According to rev-vdW-DF2, Ti in place of Ni at the NiAl(110)/2L graphene coincidence interface (one solute atom per 1.04 nm², matched at 9:20 surface cells, rotated by 30°, graphene strained by 0.8% and -1.2%) (remark: the same calculation in r2SCAN missed its lab check; an idealized interface, with no sites tried inside the graphene) has a per-solute change in Griffith work of fracture with the solute retained on the graphene surface (Rice-Wang theory, negative if embrittling) of 4.08 eV. At the PBEsol level, Si in the Σ5 (001) twist grain boundary of FCC Al (one solute atom per 0.80 nm²) (remark: only its sign in r2SCAN was checked against measurements) shows a Rice-Wang strengthening energy per solute atom (positive = strengthening, negative = embrittling), solute left at its as-cleaved site of 0.03 eV. According to RPBE, In-segregated Ru(0001)/α-quartz SiO2(0001) coincidence interface, O-terminated (one solute atom per 0.82 nm², matched at 13:4 surface cells, rotated by 13.9°, SiO2 strained by -0.9% and -0.9%) (remark: the same calculation in r2SCAN missed its lab check; an idealized interface, with no sites tried inside the SiO2; the fracture surfaces are metastable; the bare oxygen-rich face may have a lower form) has a change in ideal work of separation per segregant atom, Rice-Wang thermodynamic model, segregant on the Ru fracture surface (negative if embrittling) of -0.81 eV. At the PBEsol level, Pb at the Σ9 (114)[1-10] symmetric tilt grain boundary in bcc Mo (one solute atom per 0.84 nm²) (remark: only its sign in r2SCAN was checked against measurements) shows a solute-induced change in the work of separation per solute atom in the Rice-Wang model, lowest-energy site on either fracture surface (negative = embrittling) of -2.20 eV.